crystal	space group	functional	result
Sc₅Zr₃	Pmm2	r2SCAN	plasma frequency 2.08 eV; rms electron group velocity at EF 2.10 ×10⁵ m/s; interconnect figure of merit ρλ 26.0 ×10⁻¹⁶ Ω m²; lowest plasma frequency ωp 1.64 eV; maximum Drude plasma frequency 2.73 eV; resistivity scaling figure of merit ρλ for the best axis 16.0 ×10⁻¹⁶ Ω m²
Yb₂Cu₃(TeO₃)₄Cl₄	P-1	r2SCAN+rVV10	density of states effective mass for electrons 18 m_e; electron effective density of states (Nc) at 300 K 2e+21 cm^-3; ΔE to next CB (same spin) 0.00 eV; hole effective mass mp* 14 m_e; hole mass mh along the layers 9.8 m_e; density-of-states mass md* for holes 6.4 m_e
Zn₂AsPO₇	Cm	r2SCAN	calculated band gap 3.36 eV
Ca2LaIrO6	P21/c	r2SCAN	average Bader volume of Ca 12.1 Å^3; average Bader volume of La 18.3 Å^3; average Bader volume of Ir 11.4 Å^3; average Bader volume of O 13.8 Å^3